Simulation summary

Task: estimate the DFT-PBE result for lanthanum iron copper oxide (La4FeCuO8) in Cmmm, no. 65 (+1.6% equibiaxial strain in (010)).
Answer: largest local magnetic moment (spin contribution) 2.852 μB

Task: estimate the SevenNet-0 (machine-learned potential) result for Ge3Si5 in Amm2 (+2% biaxial strain in the (100) plane).
Answer: V/N 22.0 Å³ per atom

Task: estimate the DFT-PBEsol result for AlPN2 in C2/m, no. 12.
Answer: theoretical lowest direct bandgap 1.546 eV

Task: estimate the MS2 result for BaSrHf2O6 in P4/mmm (remark: doubtful).
Answer: mh* (harmonic average over directions) 1.218 m0

Q: What does DFT-PBEsol give for intermetallic TaNbW2Mo2 in Amm2, no. 38 (+0.8% equibiaxial strain in (100))?
A: The first-shell Mo bond distance (max.) is 3.234 Å and the strain component in the direction normal to (100) is -0.591 %.

Task: estimate the HSE03 result for silver chromium hafnium sulfide (AgCrHfS4) in P2/m, no. 10 ([100] axis strained by +1.6%, remaining dimensions unchanged).
Answer: largest local magnetic moment (spin contribution) 3.060 μB

Q: What does PBE+rVV10L give for rock-salt AgF in Fm-3m, no. 225 (remark: without LO-TO splitting)?
A: The ω_max(Γ) is 183 cm-1.
In experiments on it, the zone-centre TO phonon is 176 cm⁻¹ (low temperature).

Task: estimate the DFT-PBEsol result for barium zirconium tin oxide (Ba2ZrSnO6) in P4/mmm, no. 123 (-1.2% equibiaxial strain in (001)).
Answer: V/N 14.1 Å³ per atom